## (110)-oriented Hf₃RhCo₂ surface in P4/mmm, #123, 8.9 Å film
r²SCAN results
average distance from each atom to its closest neighbor: 2.634 angstrom
slab thickness between the outermost nuclei: 6.910 angstrom
shortest interatomic distance d_min: 2.507 angstrom

## HfZrRuRh in F-43m, (110) surface, 9.1 Å film
r²SCAN results
average distance from each atom to its closest neighbor: 2.723 angstrom
slab thickness between the outermost nuclei: 7.095 angstrom
shortest interatomic distance d_min: 2.619 angstrom

## La₂Al₂Se, (112̄0)-oriented film, about 9 Å thick (on the ordered crystal's own axes), with Lu for the outermost La
GGA-PBEsol results
average distance from each atom to its closest neighbor: 2.761 angstrom
distance between the outermost atomic planes: 6.747 angstrom
nearest-neighbor distance between a substituted site and the rest of the film: 2.852 angstrom

## V5WRu4 in P4/mmm, (110) surface, 8.5 Å film
r²SCAN results
average distance from each atom to its closest neighbor: 2.509 angstrom
slab thickness between the outermost nuclei: 6.447 angstrom
shortest interatomic distance d_min: 2.392 angstrom